Computed values

At the rVV10 level, TiNbMoZn (P4mm) (-2% uniaxial strain along [001]) shows a mean density of states in a window of roughly ±0.2 eV centred on E_F of 0.857 states/eV per atom, an average band velocity magnitude at E_F of 2.793 10⁵ m/s, a ΔE vs. the undeformed cell of 3.528 meV per atom and a σ (uniaxial, tension positive) of -3.275 GPa.
According to SCAN, Ta2VSiC4 (P3m1) has a mean density of states in a window of roughly ±0.2 eV centred on E_F of 0.510 states/eV per atom.